Task: estimate the r²SCAN result for Hf3N (space group P63/mmc).
Answer: density 13.25 g cm⁻³, cohesive energy 6.94 eV atom⁻¹ and total DOS at the Fermi energy 0.805 per eV per atom

Task: estimate the r²SCAN+U+rVV10 result for 2H-AlAuO2.
Answer: density 9.63 g cm⁻³ and formation energy with respect to competing phases 19 meV/atom

Task: estimate the r²SCAN result for B32C16FeLa16Pd31 (space group I-42m).
Answer: density 7.89 g cm⁻³, formation energy with respect to competing phases 34 meV/atom, cohesive energy 5.93 eV atom⁻¹ and total DOS at the Fermi energy 0.35 per eV per atom

Q: What does r²SCAN give for Co3Pb5Si (space group C2/m)?
A: The density is 10.25 g cm⁻³, the formation energy with respect to competing phases is 393 meV/atom, the cohesive energy is 3.37 eV atom⁻¹ and the total DOS at the Fermi energy is 0.24 per eV per atom.

Q: What does r²SCAN give for HfZn (space group Pnma)?
A: The density is 11.29 g cm⁻³, the cohesive energy is 4.13 eV atom⁻¹ and the total DOS at the Fermi energy is 0.464 per eV per atom.

Task: estimate the r²SCAN result for Mg3AuGa3 (space group C2/m).
Answer: density 6.01 g cm⁻³, formation energy with respect to competing phases 19 meV/atom, cohesive energy 2.72 eV atom⁻¹ and total DOS at the Fermi energy 0.27 per eV per atom

Task: estimate the r²SCAN+rVV10 result for thorium nitride bromide (space group P4/nmm).
Answer: density 8.52 g cm⁻³, formation energy with respect to competing phases -339 meV/atom and cohesive energy 6.48 eV atom⁻¹

Q: What does r²SCAN+rVV10 give for Rb2AgNbSe4 (space group Fddd)?
A: The density is 4.52 g cm⁻³, the formation energy with respect to competing phases is -26 meV/atom and the cohesive energy is 3.88 eV atom⁻¹.

Q: What does r²SCAN+rVV10 give for CuPb27Sn8Te36 (space group Pm)?
A: The density is 7.70 g cm⁻³, the formation energy with respect to competing phases is 16 meV/atom, the cohesive energy is 3.28 eV atom⁻¹ and the total DOS at the Fermi energy is 0.14 per eV per atom.

Q: What does r²SCAN give for mercury thioindate (space group Fd-3m)?
A: The density is 5.66 g cm⁻³, the formation energy with respect to competing phases is -27 meV/atom and the cohesive energy is 3.08 eV atom⁻¹.
In the lab, it shows a density of 5.79 g/cm³ (spinel, directly measured density).

Task: estimate the r²SCANh result for Ca16Ge15O48Si (space group P-1).
Answer: density 5.15 g cm⁻³ and formation energy with respect to competing phases 75 meV/atom

Q: What does r²SCAN give for Ta5Ge2As (space group I4/mcm)?
A: The density is 14.19 g cm⁻³, the formation energy with respect to competing phases is 79 meV/atom, the cohesive energy is 6.68 eV atom⁻¹ and the total DOS at the Fermi energy is 0.46 per eV per atom.

Q: What does r²SCAN give for Ga4Mn3 (space group P4/mmm)?
A: The density is 6.83 g cm⁻³, the formation energy with respect to competing phases is 71 meV/atom, the cohesive energy is 3.15 eV atom⁻¹ and the total DOS at the Fermi energy is 0.39 per eV per atom.

Q: What does r²SCAN give for O4PbZr (space group P21212)?
A: The density is 7.85 g cm⁻³ and the cohesive energy is 5.63 eV atom⁻¹.

Task: estimate the r²SCAN+rVV10 result for rhombohedral germanium(II) telluride.
Answer: density 6.11 g cm⁻³ and cohesive energy 3.31 eV atom⁻¹
Measurements on GeTe (R3m) find a density of 6.2 g/cm³ and a cohesive energy of 589 kJ/mol (heats of formation).

Task: estimate the r²SCAN result for As2Ca2Cd (space group Cm).
Answer: density 4.54 g cm⁻³, formation energy with respect to competing phases 5 meV/atom and cohesive energy 3.31 eV atom⁻¹